First-principles data

crystal, system, functional, minimum Cu–N distance between central atom and ligand [angstrom], longest centre–ligand distance r_max(Cu–N) [angstrom], smallest N–Cu–N bond angle [°], θ_max(N–Cu–N) [°]
gaseous Cu(nacnac)(N2)⁺, "doublet, cation of: (N,N'-dimethyl-2,4-pentanediiminato)(dinitrogen)copper", ωB97X-D3(BJ), 1.924, 1.983, 100, 130